Crystal, Symmetry, Case, Functional, Remark, Result
HfPd, "Cmcm, No. 63", "Pt_Pd center, 1 out of 12", DFT-LDA, -, N(E) within ~0.4 eV of E_F 0.701 states/eV per atom
Hf5NbN6, "R32, No. 155", "Ti_Hf center (site 2 of 2), 1 out of 20", r2SCAN+SOC, -, N(E) within ~0.4 eV of E_F 0.281 states/eV per atom
In3Ga2AlAs6, "Pm, No. 6", -, HSE06 hybrid DFT, -, theoretical largest gap near E_F 0.655 eV; theoretical HOMO-LUMO energy gap ΔE_HL 0.655 eV
Y6SiS5, C2/m, -, HSE06 hybrid DFT, -, bulk elastic modulus 91 GPa
YHf5N6, "C2/m, No. 12", "(010) slab, 14.5 Å thin film", HSEsol, -, theoretical band gap E_g 0.0 eV
Zr2TiGe2, "P4/mbm, No. 127", "neutral V_Zr center, vs. pure elements, 30 atoms/cell", SevenNet-l3i5 (machine-learned potential), -, ΔE_f 3.0 eV
NbRu5Al4, "P4/mmm, No. 123", "(101) slab, 8.9 Å thin film", DFT (PBEsol), -, surface energy σ 2.8 J/m²
CuI, -, "neutral V_Cu center in a sheet, 36 atoms/cell", DFT-LDA, doubtful, E_vac − E_F 5.1 eV
BaAuZnIn, "R3m, No. 160", "Hg_In center, 1 out of 8", DFT (PBEsol), -, ΔE_sub 0.0 eV
Pb3CdS2Te2, "Pm, No. 6", -, DFT (PBEsol), -, theoretical HOMO-LUMO energy gap ΔE_HL 0.000 eV
MgHfBi, "I4/mmm, No. 139", "Mo_Hf center, 1 out of 10", AM05, -, N(E) within ~0.4 eV of E_F 0.462 states/eV per atom
PuRh2Si2, "I4/mmm, No. 139", -, HSE06 hybrid DFT, not the ground state, N(E) within ~0.4 eV of E_F 0.314 states/eV per atom; degree of spin polarisation around E_F 9.38 %; largest local spin magnetic moment μ_spin 4.816 μB
Li2ZrCoCu2Al3, Amm2, -, r2SCAN meta-GGA, -, density 4.720 g/cm^3; mean NN distance 2.512 angstrom; a-axis length 2.854 angstrom; lattice parameter b 12.83 angstrom; c lattice constant 7.150 angstrom; Li–neighbour distance averaged over the 15 closest atoms 2.922 angstrom
RhTe6I3, R-3c, "Ni substituting for Rh, 1 in 4", vdW-DF-C09, doubtful: it includes the strain energy of another functional's geometry, ΔE_sub 1.5 eV
BaLaAu4, "I-4m2, No. 119", -, r2SCAN+SOC, -, N(E) within ~0.4 eV of E_F 0.511 states/eV per atom
zinc-blende AlAs, F-43m, "Sn substituting for Al, 12.5% Sn", r2SCAN meta-GGA, -, a-axis length 5.738 angstrom; mean distance between the dopant and its 4 nearest neighbours 2.641 angstrom; volumetric strain based on volume per atom 3.269 %
FePtPdNi, "I-4m2, No. 119", -, DFT (PBEsol), -, mean atomic volume 13 Å^3/atom
Si2CGe, Pmc21, -, r2SCAN+SOC, -, N(E) within ~0.4 eV of E_F 0.067 states/eV per atom
YTaN2O, "Pnma, No. 62", "(001) slab, 11.0 Å thin film", r2SCAN meta-GGA, -, surface energy σ 1.8 J/m²
Na2ThP2, P-3m1, "Si substituting for P, 1 in 18", DFT-LDA, -, total spin magnetic moment of the cell 0.995 μB; largest local spin magnetic moment μ_spin 0.144 μB
Sc4Ag2CuAl, "R-3m, No. 166", "(11-20) slab, 7.1 Å thin film", HISS, -, theoretical band gap E_g 0.0 eV
TiFe2Co5, "I4/mmm, No. 139", "neutral Fe_Ti center, vs. pure elements, 32 atoms/cell", MACE-MPA-0 (machine-learned potential), -, ΔE_f 0.9 eV
VW2MoSi8, "P4/mmm, No. 123", -, rev-vdW-DF2, -, N(E) within ~0.4 eV of E_F 0.231 states/eV per atom
LiCl, "P42/mnm, No. 136", "(110) slab, 11.6 Å thin film", r2SCAN meta-GGA, -, surface energy σ 0.6 J/m²
La6P5S, "C2/m, No. 12", "(010) slab, 6.3 Å thin film", optB88-vdW, -, theoretical band gap E_g 0.0 eV
Ta10CoIr, "C2/m, No. 12", -, TM, -, net magnetic moment μ 0.1 μ_B/atom
Rb3SF, "Pm-3m, No. 221", -, r2SCAN meta-GGA, -, bulk elastic modulus 24 GPa
BaZnGe, "P63/mmc, No. 194", "(11-20) slab, 8.8 Å thin film", DFT (PBEsol), -, E_vac − E_F 3.0 eV
SrTeO4, "P2/c, No. 13", "(010) slab, 18.1 Å thin film", r2SCAN meta-GGA, -, ionization potential 5.8 eV
bcc V, -, "Co_V center, 3.12% Co substitution", HSE06 hybrid DFT, -, N(E) within ~0.4 eV of E_F 1.141 states/eV per atom
ScCuSe2, P3m1, -, DFT (PBEsol), -, G_H 31.44 GPa; Hill Young's modulus E_H 83.43 GPa; elastic stiffness constant C11 131.5 GPa; elastic stiffness constant C12 58.70 GPa; elastic stiffness constant C13 53.42 GPa; elastic stiffness constant C33 129.2 GPa
SrAg2GaGe, "I4mm, No. 107", -, MACE-MPA-0 (machine-learned potential), without LO-TO splitting, highest Γ-point phonon frequency 173 cm⁻¹